| Crystal | Functional | Remark | Adsorption energy at the step foot, relative to the free atom (negative = bound) [eV] |
|---|---|---|---|
| lone Bi adatom at a step of Mo(110) whose edge runs along a close-packed row | PBEsol | the same calculation in r2SCAN+rVV10 missed its lab check on metal adatoms | -5.160 |
| single Ta atom adsorbed at an A-type, square-microfaceted step of Pt(111) | PBEsol | the same calculation in r2SCAN+rVV10 missed its lab check on metal adatoms; the adatom is metastable, as it's lower once it enters or rearranges the surface | -10.366 |
| single Ag atom adsorbed at an A-type, square-microfaceted step of Os(0001) | RPBE | the same calculation in r2SCAN+rVV10 missed its lab check on metal adatoms | -2.668 |
| a single Cu adatom at a B step (with a triangular microfacet) of Ti(0001) | r²SCAN+rVV10 | this method missed its lab check on metal adatoms | -4.188 |
| single niobium adatom at the B-type step edge, with its triangular microfacet, on ruthenium (0001) | r²SCAN+rVV10 | this method missed its lab check on metal adatoms; the slab's magnetism may be an artefact | -7.312 |
| single Ir adatom at an A step (with a square microfacet) of fcc Co(111) | r²SCAN+rVV10 | this method missed its lab check on metal adatoms | -6.870 |
| lone Mo adatom at a step of Al(100) whose edge runs along a close-packed row | r²SCAN+rVV10 | this method missed its lab check on metal adatoms; a lower site may have been missed; the adatom is metastable, as it's lower once it enters or rearranges the surface; functionals disagree on its spin | -3.886 |
| a single Ni adatom at a close-packed step of Rh(100) | r²SCAN+rVV10 | this method missed its lab check on metal adatoms; the program warned about an electronic state; the slab's magnetism may be an artefact | -4.810 |
| lone Pt adatom at a step of Ta(110) whose edge runs along a close-packed row | PBEsol | the same calculation in r2SCAN+rVV10 missed its lab check on metal adatoms | -8.124 |
| single Zr atom adsorbed at an A-type, square-microfaceted step of Ni(111) | r²SCAN+rVV10 | this method missed its lab check on metal adatoms | -7.138 |